Simulation summary

formula, symmetry, system, method, conduction band minimum below the vacuum level [eV]
BaW2TeO9, P21, "(001) surface, ending in O over Te, from the bulk band edges", DFT (r2SCAN), 4.42
Bi4Ge3O12, I-43d, "(110) surface, ending in O over half a plane of Bi, O and Ge, from the bulk band edges", hybrid DFT (HSE06), 2.38
rhombohedral Bi6WO12, R-3, "(11-20) slab, top layer Bi, then O and BiO, from the bulk band edges", DFT (r2SCAN), 2.06
trigonal CaIr2P2, P3_221, "(10-11) slab, top layer Ir, then P, from the bulk band edges", hybrid DFT (HSE06), 3.94